Simulation summary

- ordered HgS0.25Te0.75 (P-4m2): LC-ωPBE computed widest gap near the Fermi level 4.332 eV, computed gap between filled and empty levels 4.332 eV
- As2 In6 P3 Sb1 (P1), V_In^0 (site 6 of 6), 36-atom cell: HSE06 computed widest gap near the Fermi level 0.329 eV, computed gap between filled and empty levels 0.000 eV